amorphous SiO2 surface bearing 4.1 OH groups per nm², reaction O-H* + Ru(cymene)(chd) → O-Ru(cymene)(chd·H)* (Ru(cymene)(chd) = (1,3-cyclohexadiene)(p-cymene)ruthenium) at a full inhibitor layer of (dimethylamino)trimethylsilane (bound by SiMe3(NMe2) + H* → SiC3H9* + C2H7N; 2.8 per nm²), 10 Pa gas pressure, 1.45 nm² cell / transition-state theory on rev-vdW-DF2//r2SCAN+rVV10 (remark: not checked against measurements; a spectator ligand has slipped on or left its metal; one patch of a glass that a learned potential made; the slab has a lower form; with estimated vibrations) / activation energy for reaction out of the adsorbed state from the Arrhenius equation at 250 °C 3.12 eV / log10[k(250 °C)/s⁻¹] for the adsorbed precursor state reacting -18.1 / log k_b (base 10, backward reaction, s⁻¹) at 250 °C 5.2 / log10 of the forward turnover frequency in s⁻¹ at 250 °C, neglecting the reverse reaction -28.4